Calculated properties

crystal  symmetry  system  theory  remark  result
the gas-phase dissociative ionization e⁻ + (COF)2 → OCFCO + F⁺ + 2 e⁻  -  parent molecule: oxalyl fluoride  B2GP-PLYP-D3(BJ)//ωB97X-D3(BJ)  this method's mean absolute error is over its lab check's limit  Eth (thermochemical, 0 K) 22.22 eV
hexagonal ZrCo6Ge6  P6/mmm  cell and coordinates from the r²SCAN meta-GGA  r2SCAN + Boltzmann transport with a constant mean free path  this method missed its lab check; the bands' parts of the mean Hall coefficient nearly cancel, so unequal scattering could change even its sign; so anisotropic that a polycrystal's value can lie far from the mean  Hall carrier density at 295 K from the absolute value of the average Hall coefficient 2.85 ×10²² cm⁻³; 295 K Hall mobility per nm of MFP 1.43 cm² V⁻¹ s⁻¹